Simulation summary

formula; space group; system; method; avg. 1NN radial relaxation around the defect (+ outward, − inward) [Å]; maximum host-atom displacement Δr_max [Å]
Ca1 Cu1 Ge2 Pt1; I-4m2; neutral Ca vacancy defect (VCa), periodic cell with 25 atoms; r2SCAN; 0.001; 0.086